DFT results

With MACE-MPA-0 (machine-learned potential), we obtain for substitutional bromine on the selenium site (Br$_{Se}$) (next to 1 Mg and 3 Zn) in ordered Mg$_{0.5}$Zn$_{0.5}$Se (P3m1, #156) (1-in-18 doping, with -0.8% equibiaxial strain parallel to (0001)) a substitution energy of 0.1 eV.
Calculations on YSc$_{2}$InN$_{4}$ (I4/mmm, #139) with DFT-PBEsol (remark: doubtful) yield a static dielectric constant of 119.
With PBE0@PBE, we obtain for ordered Mg$_{0.75}$Zn$_{0.25}$O (Pm$\bar{3}$m, #221) a calculated band gap of 4.7 eV.
Calculations on the (10-10) surface of AlCu (R-3m) (6.4 Å film) with PET-OMat-S (machine-learned potential) yield a surface energy of 1.1 J/m2.
Calculations on HfTi$_{2}$N$_{3}$(10$\bar{1}$0) surface (P$\bar{3}$m1, #164) (5.4 Å thin film) with DFT-PBE yield a mean distance to the nearest neighbour of 1.958 Å, a distance between the film's outermost nuclei of 4.178 Å and a shortest distance between two atoms of 1.916 Å.
With DFT-PBEsol, we obtain for Pt2Mo-type MoNi2 (Immm) a volume of 12 Å³/atom.
With DFT-PBEsol, we obtain for a neutral copper-on-rhodium antisite (Cu$_{Rh}$) (site 2 of 2) in CuRh$_{2}$N$_{2}$Cl$_{2}$ (R3m, #160) (periodic cell with 28 atoms) a mean outward shift of the defect site's first shell of neighbours of 0.127 Å and a largest shift of a host atom of 0.128 Å.
Calculations on the (100) surface of MnFe6 (C2/m) (13.1 Å film) with DFT-PBEsol yield a mean distance to the nearest neighbour of 2.397 Å, a distance between the film's outermost nuclei of 12.25 Å and a shortest distance between two atoms of 2.346 Å.